Compound, Symmetry, System, Theory, Remark, "Shortest Sn-Sn distance (among the unstrained crystal's neighbours, at the highest stress) [Å]", "Longest Sn-Sn distance (among the unstrained crystal's neighbours, at the highest stress) [Å]"
tetragonal Sn, No. 141, "white-tin-type structure, in shear on (110) along [001], other stresses relaxed", r²SCAN, past the first instability in r2SCAN, 3.05, 3.19